Calculated properties

| Compound | Space group | Theory | Result |
|---|---|---|---|
| VNiRuGa | I-4m2, No. 119 | DFT-r2SCAN | field gradient Vzz (Ga) 1.73 ×10²¹ V/m²; field gradient's asymmetry (Ga) 0.00; quadrupole coupling size (Ga) 7.14 MHz; highest NQR line (Ga) 3.57 MHz |
| cubic antiperovskite Ca3BiN | - | DFT-r2SCAN | gap slope with pressure -23.9 meV/GPa; calculated gap slope with log volume 1.42 eV; calculated least direct gap slope with log volume 1.42 eV; hydrostatic bulk modulus 59.4 GPa |
| La2Zn2In | P4/mbm | DFT-r2SCAN | plasma frequency 3.13 eV; rms Fermi velocity 3.35 ×10⁵ m/s; resistivity times mean free path 18.9 ×10⁻¹⁶ Ω m²; lowest plasma frequency 2.93 eV; highest plasma frequency 3.22 eV; resistivity times mean free path along best axis 18.8 ×10⁻¹⁶ Ω m² |
| CoAs2O6 | P-31m, No. 162 | r2SCAN+U | quadrupole coupling size (As) 15.5 MHz; highest NQR line (As) 7.77 MHz; field gradient Vzz (O) -13.2 ×10²¹ V/m²; field gradient's asymmetry (O) 0.49; quadrupole coupling size (O) 8.20 MHz; highest NQR line (O) 2.36 MHz |